Simulation summary

- Mg3Cd3SeTe5 [No. 156], +3% shear strain between [11-20] and [1-100]: SCAN calculated smallest direct gap 1.444 eV
- Ga4Se3S [P3m1], +1.2% shear strain between [11-20] and [0001]: DFT-LDA calculated smallest direct gap 0.787 eV
- ordered HgS0.4Se0.4Te0.2 [No. 119]: Stillinger-Weber (force field) elastic constant C44 23.23 GPa
- MnCoPt3Ni3 [No. 115]: r2SCAN meta-GGA density of states within about 0.2 eV of the Fermi level 0.598 states/eV per atom, spin polarisation near the Fermi level -52.11 %, largest spin moment on one atom 3.889 μB
- ordered Sn0.5Si0.5C [No. 186]: DFT (PBE) lowest optical phonon at the zone centre (negative if imaginary) 83.76 cm⁻¹, mean electronic relative permittivity 8.421
- In2TlAlSbAs3 [No. 8]: MACE-MPA-0 (machine-learned potential) (remark: without LO-TO splitting) highest zone-center phonon 304 cm-1
- ordered Ga0.5Al0.5P [No. 156], +1.6% uniaxial strain along [0001], other dimensions held: PET-MAD-S 1.6 (machine-learned potential) lowest optical phonon at the zone centre (negative if imaginary) 99.85 cm⁻¹
- wurtzite AlAs, +3.6% biaxial strain in the (10-10) plane: DFT (PBE) energy relative to the unstrained cell 25.27 meV/atom, mean in-plane stress, positive in tension 4.587 GPa